With r2SCAN+U, we obtain for K3Cr(OH)6 [R-3c] a volume per atom of 11.3 Å3/atom.

With r2SCAN, we obtain for CaPt4Ga2 [P42/mnm] (remark: metallic, and in good metals electrons carry most of the heat) a B/G of 3.12, a P-wave velocity VP of 4.20 km/s, a S-wave velocity VS of 1.99 km/s, a mean sound velocity vm of 2.24 km/s, a characteristic Debye temperature Θ of 258 K and a κL,min of 0.68 W m-1 K-1.

With r2SCAN, we obtain for La4Ga3 [R-3m] a mean Bader basin volume V_Bader of La of 27.6 Å^3 and a mean Bader basin volume V_Bader of Ga of 32.2 Å^3.

Calculations on Sc6Ni5Pt [Cmmm] with r2SCAN yield a hyperbolic bandwidth of 0.00 eV and an average imaginary part of the interband relative permittivity (800–2500 nm) of 12.

Calculations on CdZn2PBr3 [Pm] with r2SCAN+rVV10 yield a calculated E_gap of 2.04 eV.

Calculations on MnRhPt6 [P4/mmm] with r2SCAN yield an E_form of -0.25 eV atom⁻¹.

Calculations on Sn2As2Se5 [P-3m1] with r2SCAN+rVV10 yield a hole effective mass in the ab plane of 0.14 m_0 and an effective hole mass along the crystallographic c axis of 0.95 m_0.

Calculations on Mn2Pd2Pt [Immm] with r2SCAN yield a bulk resistivity times mean free path along the axis where the product is largest of 23.5 ×10⁻¹⁶ Ω m².